Computed values

According to r2SCAN, W3V2Nb3 [Cmmm, #65] has a D(E) averaged from about 0.4 eV below to about 0.4 eV above EF of 1.041 states/eV per atom, a shear modulus (VRH average) of 44.50 GPa, a VRH-averaged elastic modulus E of 125.3 GPa, an excess enthalpy over a mechanical mixture of Cmmm V5W3 and Cmmm Nb5W3 of 27.80 meV atom⁻¹, a polycrystalline Poisson's ratio ν (Hill average) of 0.407 and a longitudinal wave velocity of the polycrystalline aggregate of 4.857 km/s. According to r2SCAN, neutral V_Mn in Mn2BaAs2O [P4/mmm, #123] (24-atom host supercell) has a D(E) averaged from about 0.4 eV below to about 0.4 eV above EF of 0.322 states/eV per atom, a spin polarisation near the Fermi level of -1.33 %, a total spin moment ms of the cell of 4.31 μB and a maximum local spin moment of 3.739 μB. At the r2SCAN level, vanadium incorporated on the Si sublattice (site 1 of 3) in Fe11Si5 [Pm-3m, #221] (x_V = 20%) (remark: doubtful) shows a D(E) averaged from about 0.4 eV below to about 0.4 eV above EF of 0.757 states/eV per atom, a spin polarisation near the Fermi level of -30.52 %, a total spin moment ms of the cell of 20.63 μB and a maximum local spin moment of 2.690 μB. At the PBEsol level, vanadium incorporated on the Sc sublattice (14-fold site) in Sc4O [C2/c, #15] (site fraction 1/24) shows a D(E) averaged from about 0.4 eV below to about 0.4 eV above EF of 1.263 states/eV per atom, a spin polarisation near the Fermi level of -4.09 %, a total spin moment ms of the cell of 3.743 μB and a maximum local spin moment of 0.136 μB. At the r2SCAN level, neutral V_Ir in Ir3Ca2Si [R-3m, #166] (24-atom host supercell) shows a D(E) averaged from about 0.4 eV below to about 0.4 eV above EF of 0.506 states/eV per atom. At the r2SCAN level, a neutral Pd-on-Rh antisite in Fe2RhPd9 [P4/mmm] (48-atom cell) shows a D(E) averaged from about 0.4 eV below to about 0.4 eV above EF of 0.868 states/eV per atom, a spin polarisation near the Fermi level of -44.78 %, a total spin moment ms of the cell of 43.49 μB and a maximum local spin moment of 3.594 μB. According to HSE06, Mg4Rh8Al3Si [Pm-3m] (remark: doubtful) has a D(E) averaged from about 0.4 eV below to about 0.4 eV above EF of 0.209 states/eV per atom and an excess enthalpy over a mechanical mixture of Fm-3m MgRh2Si and Fm-3m MgRh2Al of -30.12 meV atom⁻¹. At the optB88-vdW level, Ga substituting for Si in B20 NiSi [P213] (25% Ga) shows a D(E) averaged from about 0.4 eV below to about 0.4 eV above EF of 0.330 states/eV per atom. According to PBEsol, Ti_Mo in Ni5Mo [F-43m, #216] (site fraction 1/4) has a D(E) averaged from about 0.4 eV below to about 0.4 eV above EF of 0.957 states/eV per atom. According to r²SCAN+SOC, Al3TaLaSr3O12 [Amm2, #38] has a D(E) averaged from about 0.4 eV below to about 0.4 eV above EF of 0.429 states/eV per atom. At the SG4 level, a neutral Ge vacancy (next to 1 Ge, 3 Pd and 5 Zr) in Zr2PdGe2 [C2/m] (30-atom cell) shows a D(E) averaged from about 0.4 eV below to about 0.4 eV above EF of 0.534 states/eV per atom. At the HISS level, a neutral Hf interstitial in Hf2Ti4In2C [I4/mmm] (36-atom cell) shows a D(E) averaged from about 0.4 eV below to about 0.4 eV above EF of 0.534 states/eV per atom. According to HSE06, Cu7PdPt4 [P-3m1, #164] has a D(E) averaged from about 0.4 eV below to about 0.4 eV above EF of 0.287 states/eV per atom, a shear modulus (VRH average) of 70.68 GPa, a VRH-averaged elastic modulus E of 187.6 GPa, a C11 of 317.4 GPa, a C12 of 117.5 GPa and a C13 of 120.0 GPa. According to HSE06, Cd_Au in Au3Ir2Hf3 [P-62m, #189] (site fraction 1/9) (remark: doubtful) has a D(E) averaged from about 0.4 eV below to about 0.4 eV above EF of 0.366 states/eV per atom. According to r2SCAN, neutral Va_V (14-fold site) in Mn4WV3 [Pmmm, #47] (32-atom host supercell) has a D(E) averaged from about 0.4 eV below to about 0.4 eV above EF of 0.513 states/eV per atom. According to LDA, Cu_Mg in ordered CaMg0.5Zn1.5 [P63/mmc, #194] (site fraction 1/6) has a D(E) averaged from about 0.4 eV below to about 0.4 eV above EF of 0.544 states/eV per atom. According to HSE06, Bi3Sc8SbS4 [Fmm2, #42] has a D(E) averaged from about 0.4 eV below to about 0.4 eV above EF of 0.392 states/eV per atom and an excess enthalpy over a mechanical mixture of Pmmn Sc2SbS and Pmmn Sc2BiS of 1.275 meV atom⁻¹. At the SCAN+rVV10 level, LaCoAl [P21/c] shows a D(E) averaged from about 0.4 eV below to about 0.4 eV above EF of 0.644 states/eV per atom. According to rMS-RPBEl, Ga substituting for Nb (site 1 of 3) in Nb5Si3 [Fmmm] (1 in 20) has a D(E) averaged from about 0.4 eV below to about 0.4 eV above EF of 0.412 states/eV per atom. At the revTPSS level, bismuth substituting for aluminum in B8 aluminum arsenide (on 1 of 18 sublattice sites) (remark: doubtful) shows a D(E) averaged from about 0.4 eV below to about 0.4 eV above EF of 0.218 states/eV per atom. At the PBEsol level, neutral V_Ag in Ag2PtBa4 [P-1, #2] (35-atom host supercell) shows a D(E) averaged from about 0.4 eV below to about 0.4 eV above EF of 0.635 states/eV per atom. According to HSE06, ordered Hf0.125Zr0.875N [P-6m2, #187] has a D(E) averaged from about 0.4 eV below to about 0.4 eV above EF of 0.204 states/eV per atom, a shear modulus (VRH average) of 165.3 GPa, a VRH-averaged elastic modulus E of 412.1 GPa, a C11 of 530.5 GPa, a C12 of 151.9 GPa and a C13 of 122.6 GPa. According to PBEsol, As_Bi in Bi4SnSc5 [I4/m, #87] (site fraction 1/12) has a D(E) averaged from about 0.4 eV below to about 0.4 eV above EF of 0.362 states/eV per atom. According to PBEsol, neutral V_Sb in AuSb [Fm-3m, #225] (32-atom host supercell) has a D(E) averaged from about 0.4 eV below to about 0.4 eV above EF of 0.489 states/eV per atom.